DFT results

| formula | space group | system | functional | result |
|---|---|---|---|---|
| BSeF | Amm2 | - | DFT-HSE06 | calculated minimum direct energy gap 3.39 eV |
| InSb<sub>5</sub> | P-3m1 | - | r²SCAN+rVV10 | formation enthalpy 0.02 eV per atom |
| Cr2SeS2 | C2/c | - | DFT-HSE06 | calculated VBM–CBM gap 0.96 eV |
| La<sub>2</sub>YPd<sub>2</sub> | P4/mbm | - | a learned potential, which relaxed it where DFT didn't | MLIP equilibrium volume V<sub>0</sub> 25.94 Å³ per atom; ML-potential formation energy at its own relaxed geometry -0.674 eV per atom; ML-potential energy above competing phases at the potential's own optimised structure 41 meV/atom |
| Rb<sub>2</sub>BiReO<sub>6</sub> | R3m | - | DFT-r2SCAN | ρ 5.33 g cm⁻³; energy above the convex hull of competing phases 148 meV/atom; cohesive energy per atom 4.51 eV per atom |
| AgBiTe<sub>2</sub> | R-3m | temperature: 300, doping: 20 | DFT-r2SCAN | conductivity effective mass at an electron concentration of 10²⁰ cm⁻³ and 300 K 0.19 m0; N<sub>v</sub>*K* for electrons (n = 10²⁰ cm⁻³, T = 300 K) 10.8; n-type PF_max (best axis, 300 K, τ = 10 fs) 20.4 μW/(cm K²); conductivity effective mass at a hole concentration of 10²⁰ cm⁻³ and 300 K 0.22 m0; complexity factor N<sub>v</sub>*K* at a hole doping level of 10²⁰ cm⁻³ and T = 300 K 22.3; peak thermoelectric power factor (PF) for holes along the most favourable axis at room temperature with a constant relaxation time of 10 fs 54.3 μW/(cm K²) |
| BaIn2Te | Cmcm | - | r²SCAN+rVV10, from the optical spectrum | plasma frequency ω<sub>p</sub> of the free electrons 4.54 eV |
| Pd<sub>4</sub>PbAs<sub>3</sub> | Imm2 | - | DFT-r2SCAN | magnetization M 0.00 Bohr magnetons per atom |